DFT results

| crystal | symmetry | case | method | result |
|---|---|---|---|---|
| orthorhombic Ti₃Ru | Cmcm | - | r2SCAN+rVV10 | mean atomic volume 15 A^3/atom |
| monoclinic Ba₂PbSnSe₃S | Pm | under uniaxial strain of +1% in the [001] direction | DFT (PBEsol) | min. optical phonon freq. at Γ (imag. as negative) 34.65 cm-1 |
| monoclinic SnSe₂O₆ | P2₁/c | +2.4% biaxial strain parallel to (100), zero out-of-plane strain | r2SCAN meta-GGA | min. optical phonon freq. at Γ (imag. as negative) 37.45 cm-1 |
| monoclinic AuAg₂ | C2/m | -1.5% isotropic strain within the (001) plane | CHGNet 0.3.0 (machine-learned potential) | mean atomic volume 18 A^3/atom |